| Formula | Space group | System | Theory | Remark | Result | experiment |
|---|---|---|---|---|---|---|
| CsMnCl3 | R3m | - | SevenNet-0 (machine-learned potential) | - | formation energy from the elements -1.58 eV per atom | CsMnCl3 (CsMnCl3-I, rhombohedral, R-3m): formation enthalpy -228.8 kcal/mol (298 K, solution calorimetry) |
| PbTi2HfO6 | P4/mmm | - | DFT-PBE | - | bulk modulus K 162 GPa | - |
| Ho3Fe2Rh2Ge4 | Immm | - | DFT-PBE | - | formation energy from the elements -0.63 eV per atom | - |
| FeNiB | Ima2 | +1.2% uniaxial strain along [010] | DFT-PBEsol | - | cell volume per atom 8.7 A^3/atom | - |
| Na2Co5Ge4O14 | P-1 | - | PBE+U | - | total magnetic moment per atom 0.12 μB per atom | - |
| TiVSi4 | P21/m | - | rSCAN | - | mean density of states in a window of roughly ±0.4 eV centred on EF 0.450 states/eV per atom | - |
| Hf2ZrSiO8 | Cmmm | - | DFT-PBEsol | - | effective mass of electrons 0.94 m₀ | - |
| Ir5B4 | P63/mmc | - | PET-OMat-S (machine-learned potential) | without LO-TO splitting | maximum zone-center phonon frequency (no LO-TO splitting) 550 1/cm | - |